Q: What does HSE06 ΔSCF on r2SCAN+rVV10 geometries give for a C atom (in C2H4O; bonded to H, O and C, and to C of the surface) of reacted MeCHO (turned into C3H7O (with CH3 from the slab, on Si)) on amorphous SiO2 with 2.1 OSiMe3 and 2.1 OH per nm² (coverage 0.69 per nm²) (remark: its lab check passed, but had no case like this; one small patch, and a learned potential made the glass; the surface is metastable, as it has a lower form; other products may be lower)?
A: The C 1s binding energy (referenced to the vacuum level of the adsorbate-free surface, calibrated to one measured line) is 291.37 eV.

Q: What does rev-vdW-DF2 give for the reaction CoCp(CO)2* → Co(cyclo[CCHCHCHCH])(CO)2* + H* on Co/Si-terminated CoSi(100) precovered with 14.1 Si per nm² (1.56 nm² cell) (remark: the barrier may be too high, as the path starts above the reactants' lowest state; the surface itself rearranges)?
A: The stretched C-H bond length in the TS geometry (bond breaking) is 1.46 Å, the absolute value of the transition-state imaginary frequency, frozen slab is 856 cm-1, the net QTAIM charge on the adsorbate in the transition state is -0.81 e and the ZPE correction to the forward barrier is -0.16 eV.

Task: estimate the r2SCAN result for a freestanding 1.94 nm thick membrane with (100) surface orientation, made of IrSi (Pnma) ([010] transport at 300 K, 21 atomic layers, two Si-terminated surfaces with an as-cut outer Si–Ir interlayer distance of 1.00 Å) (remark: not checked against measurements).
Answer: ballistic conductance per unit width at E − E_F = -0.2 eV 15.4 G₀/nm, ballistic conductance per unit width at E − E_F = -0.1 eV 16.3 G₀/nm, ballistic conductance per unit width at E − E_F = +0.1 eV 14.6 G₀/nm and ballistic conductance per unit width at E − E_F = +0.2 eV 14.3 G₀/nm

Q: What does r2SCAN+rVV10 on rescaled PBEsol geometries give for the step running along the [0001] direction on the (10-10) facet of Co (P63/mmc) (monolayer-high step on the unreconstructed (4-1-30) vicinal surface, 8.6 Å wide terraces with closely spaced top two planes, PBEsol minimum-energy edge termination with 7-fold coordinated Co as its least coordinated atom) (remark: this method missed its lab check)?
A: The step formation energy E_step per unit cell along the step is 494 meV and the formation energy per unit length of step edge is 123.3 meV/Å.

Task: estimate the B3LYP-D4/C-PCM result for the third transition state in the aqueous cleavage of the Sn-O bond of Sn(OH)3-OIn(OH)2(H2O) (a cluster model of an oxide of In, Ga, Zn or Sn, such as IGZO or ITO) by HF with H3O⁺ (3 further explicit waters, etchant at 1 mol/L, its parts already together, a path on which the metal first binds the new group; at this point: Sn-O breaks).
Answer: d(Sn–O) for the bond to the leaving group 2.867 Å and imag. freq. (abs. value) 112 cm-1

Task: estimate the ωB97M-V/SMD//B3LYP-D4 result for the third transition state along the aqueous fluorine anion (F⁻) etching pathway of SiO2, modeled as Si-O bond cleavage in the SiF3-OSi(OH)3 cluster (2 further explicit waters, etchant at 1 mol/L, associative path; at this point: 2 H transfers).
Answer: Si–O(leaving group) Wiberg bond index 0.42, partial charge on the central Si from IAO population analysis 1.96 e and IAO charge q(O) of the leaving atom -0.96 e

Task: estimate the HSE06-D3(BJ)//r2SCAN+rVV10 result for the reaction Ga(OCH3)2* + F* + Si(CH3)3(OCH3)(g) → Ga(OCH3)3* + SiF(CH3)3(g) at the added Ga atom (originally bonded to 6 F) on GaF3(01-12) carrying one additional GaF3 formula unit (simulation cell with a 2.01 nm² cross-section parallel to the surface) (remark: not checked against measurements).
Answer: reaction energy ΔE for taking up the ligand -0.64 eV

Task: estimate the HSE06 result for N on the O site adjacent to B on the Mg site (NO–BMg) in MgO (charge -1, spin 1/2, about Cs symmetry, nucleus: O with 5 Mg at 1.95 to 2.05 Å, 2.81 Å from the atom with the most spin) (remark: this charge is never the stable one).
Answer: p-orbital spin population in the atom's PAW sphere 0.019 electrons

Q: What does r2SCAN give for an O atom (bonded to 1 In and 3 Zn; 2.64 Å from the defect) at interstitial H (charge -1; as H on metal; nearest metals Ga at 1.6 Å, Zn at 1.9 Å, Zn at 3.1 Å, In at 3.2 Å and In at 3.3 Å) in amorphous 2:1:3 indium-gallium-zinc oxide (remark: such values missed their lab check; a learned potential made the glass; usually not the lowest form at this charge; includes a lasting rearrangement of the glass)?
A: The C_Q (e²qQ/h) of ¹⁷O is -1.79 MHz and the quadrupolar asymmetry parameter η_Q is 0.50.

Task: estimate the ωB97X-D3(BJ) result for a ligand-exchange intermediate for B(CH2CH3)2(CH3)(g) + Zn(C2H5)2(g) → B(CH2CH3)3(g) + Zn(C2H5)(CH3)(g) (S = 0, new bonds formed and old bonds not yet broken).
Answer: r_B–C (bond cleaved in the reaction) 1.74 Å, Mayer bond order (MBO) of the B–C bond cleaved during the reaction 0.96, r_Zn–C (bond cleaved in the reaction) 2.33 Å, Mayer bond order (MBO) of the Zn–C bond cleaved during the reaction 0.18, B–C separation for the bond created by the reaction 1.70 Å and B–C Mayer BO (bond made in the reaction) 0.97

Task: estimate the LAK on r2SCAN geometries result for a Zn atom (bonded to 4 O; to 5 O without the defect; 2.64 Å from the defect) at interstitial H (charge -1; as H on metal; nearest metals In at 1.8 Å, In at 1.9 Å, Zn at 2.6 Å, In at 3.2 Å and Zn at 3.5 Å) in amorphous oxide of In and Zn in the atomic ratio 2:1 (remark: such values missed their lab check; a learned potential made the glass; usually not the lowest form at this charge).
Answer: zinc-67 quadrupolar coupling C_Q 22.4 MHz

Q: What does HISS give for Si on As's site next to a vacancy of As in zinc-blende GaAs (F-43m) (net spin 0 μB at charge +2 and 1 μB at charge +1) (remark: one charge is never the lowest (negative U))?
A: The mass-weighted atomic displacement between the relaxed +2 and +1 charge states is 5.22 amu^½ Å and the largest shift in atomic position between the relaxed +2 and +1 charge states is 0.55 Å.

Task: estimate the PBEsol result for a random distribution of Cu on the Al sublattice of Al (Fm-3m) (12.0 for every 100 atomic sites of the perfect crystal).
Answer: shortest Cu–Cu distance 2.77 Å, closest Cu···Al contact 2.60 Å and shortest Al–Al distance 2.65 Å

Task: estimate the r2SCAN + harmonic transition-state theory result for diffusion of interstitial He in Ti5Si3 (P63/mcm) (fastest direction: [001]) (remark: not checked against measurements).
Answer: log₁₀ D (D in m²/s) at 100 °C -9.4, log₁₀ D (D in m²/s) at 400 °C -7.3, log₁₀ D (D in m²/s) at 800 °C -6.3, activation energy for diffusion from the Arrhenius slope at 400 °C 0.36 eV and log10 of the diffusion pre-exponential factor D_0 (m²/s) at 400 °C -4.6

Q: What does r2SCAN give for Au on Mo's site in Mo3Si (Pm-3n)?
A: The Au Bader charge is -0.91 e, the μ(Au) is 0 μ_B, the defect relaxation volume is 3.7 Å3, the minimum Au-Mo distance is 2.56 Å and the minimum Au-Si distance is 2.76 Å.

Q: What does optB88-vdW//rev-vdW-DF2 give for the reaction Cu(P(CH3)3)Cp(g) + 1/3 NH3(g) → Cu(s) + CpH(g) + P(CH3)3(g) + 1/6 N2(g) (remark: this method missed its lab check, putting depositions too far uphill)?
A: The electronic energy change of the reaction, ΔE is -0.12 eV, the Gibbs free energy of reaction at 200 °C and 1 bar partial pressure of each gas is -0.71 eV, the Gibbs free energy of reaction at 300 °C and 1 bar partial pressure of each gas is -0.81 eV and the Gibbs free energy of reaction at 400 °C and 1 bar partial pressure of each gas is -0.91 eV.

Q: What does LC-ωPBE-D3(BJ)/SMD//B3LYP-D4 give for the wet chemical oxidation of the Ge-Si bond in SiGe (cluster model Ge(SiH3)(OH)F-SiH3) by HO2⁻ in water (1 M etchant, +3 explicit H2O, multi-step oxidation) (remark: this method missed its lab check; ωB97M-V's barriers for Ge and SiGe are far above those from measured etch rates)?
A: The maximum Gibbs energy rise from the reactants or any on- or off-path minimum to a later transition state at 25 °C is 58.7 kJ/mol and the log₁₀(k_TST/s⁻¹) per bond (25 °C, [etchant] = 1 M) is 2.5.

Q: What does HISS give for an N vacancy near the interface of SiO2 on the polar faces of Al0.25Ga0.75N (in Al0.25Ga0.75N, 5.9 Å from interface 2 (Al0.25Ga0.75N (000-1), N face, against SiO2), 2 Al + 2 Ga neighbours) (remark: one site in one model; the same calculation in HSE06 missed its lab check)?
A: The U_eff (q = 0) is 0.10 eV.

Task: estimate the r2SCAN+rVV10 result for wurtzite AlN with Zn on 16.7% of the cation sites and Hf on 16.7% of the cation sites ((0001) film at 0% biaxial strain, one quasi-random Al32Zn8Hf8N48 cell, lowest unconstrained path found for polarization reversal in 48 formula units).
Answer: V_TS per cation 22.79 Å3, c/a ratio at the saddle point 1.586 and theoretical energy band gap (at the transition state) 2.24 eV

Q: What does PBEsol ΔSCF on r2SCAN geometries give for a Ca monovacancy adjacent to Y on the Ca site (VCa–YCa) in alpha-CaF2 (charge -1, atom: F with 1 Y at 2.18 Å and 2 Ca at 2.32 Å, 2.2 Å from the defect) (remark: such values missed their lab check, which had only other elements)?
A: The binding-energy shift of the F 1s photoemission peak from its position in the defect-free material is -0.42 eV.

Q: What does r2SCAN give for Cl bound to the Ni vacancy in Ni2Al3 (P-3m1) (Cl at a site neighboring 4 Al)?
A: The minimum Cl-Al distance is 2.12 Å and the d(Cl–V_Ni) with the vacancy at the nearest ideal Ni site is 0.69 Å.

Task: estimate the r2SCAN result for Cu in place of Ni at the NiAl(110) / 3C-SiC(111) (Si-terminated) coincidence interface (solute replacing Ni, d = 0.9 Å from the interface plane, solute density 1/1.16 nm⁻², coincidence cell 10:14, twist 10.9°, ε(SiC) = 1.4%, -0.6%) (remark: not checked against measurements; an idealized interface, with no sites tried inside the SiC).
Answer: E_seg vs. substitutional solute in bulk NiAl (E_seg < 0: segregation favored) -0.23 eV

Q: What does r2SCAN+rVV10 give for Zn-substituted Pbca Hf0.5Zr0.5O2 (antipolar orthorhombic), Zn/(all cations) = 3.12%, compensating O vacancy site fraction = 1.56% (epitaxially strained to the (111) plane of the polar phase at +2% biaxial strain, in its own lowest-energy orientation, single Zr16Hf15ZnO63 SQS)?
A: The effective coordination number around O is 3.4 and the mean bond distance of O to its bonded neighbours is 2.152 Å.

Task: estimate the r2SCAN-D4/SMD//B3LYP-D4 result for the aqueous oxidation of the Si-As bond of SiH2(OH)-AsH2 (a cluster model of arsenic-doped silicon) by H2O2 with HCl (stepwise oxidation mechanism, with 3 additional explicit waters, etchant as a preformed complex at 1 M) (remark: this method missed its lab check).
Answer: Gibbs free energy of association of the separated reactants into the reactant complex at 25 °C 15.7 kJ/mol, G(first intermediate, adduct) − G(separated reactants) at 25 °C 43.7 kJ/mol, ΔG‡(TS2, H transfer) measured from the separated reactants at 25 °C 39.4 kJ/mol, G_rel of intermediate 2 (adduct, 25 °C, reference: reactants at infinite separation) 44.6 kJ/mol, Gibbs free energy of TS3 relative to separated reactants, As-O formation with Si-As and O-O cleavage and H transfer, at 25 °C 52.6 kJ/mol and G_rel of the product complex (25 °C, reference: infinitely separated reactants) -370.8 kJ/mol